According to RPBE at r²SCAN's lattice, a Sc–Be defect pair (Sc_{Ga}–Be_{i}) in hexagonal gallium mononitride (charge state +2, Cs symmetry) has a ⟨d(Be–N)⟩ over 3 N neighbors of the defect Be of 1.668 Å.